Computed values

formula, space group, theory, result
tetragonal In4AuTi5, #123, r2SCAN meta-GGA, net magnetic moment 0.0 μB/atom
hexagonal NbZr5, #189, r2SCAN meta-GGA, nearest neighbours (Zr–Zr) 3.05 Å; nearest neighbours (Zr–Nb) 3.11 Å
cubic PtAgO3, #227, r2SCAN meta-GGA, formation energy -0.4 eV/atom
cubic CuAg3Cs4F12, #229, r2SCAN+U, field gradient Vzz (Cu) 0.00 ×10²¹ V/m²
monoclinic Y4AsPTe2, #10, r2SCAN+rVV10, volume 26 Å³/atom
monoclinic GaNi2, #12, r2SCAN meta-GGA, plasma frequency 4.83 eV; rms Fermi velocity 4.84 ×10⁵ m/s; resistivity times mean free path 10.7 ×10⁻¹⁶ Ω m²; lowest plasma frequency 3.28 eV; highest plasma frequency 6.20 eV; resistivity times mean free path along best axis 6.80 ×10⁻¹⁶ Ω m²
monoclinic Al3Ga4Ag, #12, r2SCAN meta-GGA, states at the Fermi level per eV per atom of its element (Ag 4d) 0.073; states at the Fermi level per eV per atom of its element (Ga 4s) 0.10; states at the Fermi level per eV per atom of its element (Ga 4p) 0.25; states at the Fermi level per eV per atom of its element (Al 3p) 0.22
rhombohedral InZn2Sr4, #166, r2SCAN meta-GGA, interband ε2 (3 eV) 4.4; interband ε2 (5 eV) 4.0
cubic NpInRb2O6, #225, r2SCAN shifted to the HSE06 gap, refractive index at long wavelengths 2.12; electronic permittivity 4.48; refractive index at 589 nm 2.21; Abbe number 15; onset of direct absorption at 1 per μm 3.68 eV; calculated onset above band gap 0.89 eV
AuBi2, P-3m1, r2SCAN+rVV10, states at Fermi level with spin-orbit coupling 0.42 per eV per atom
trigonal MnTlLiCl6, #149, r2SCAN+U+rVV10, "electrons per atom (filled shells, Tl 6s) 1.0; band centre from the valence band top (filled shells, Tl 6s) -6.40 eV; electrons per atom (filled shells, Tl 6p) 1.3; electrons per atom (filled shells, Mn 3d) 5.2; band centre from the valence band top (filled shells, Mn 3d) -2.67 eV; electrons per atom (filled shells, Cl 3p) 5.5"
monoclinic HgRbSbSe3, #14, r2SCAN+rVV10, elastic constant (C44) 16.6 GPa; elastic constant (C55) 12.9 GPa; elastic constant (C66) 9.7 GPa; elastic constant (C15) -6.3 GPa; elastic constant (C25) 0.8 GPa; elastic constant (C35) 3.3 GPa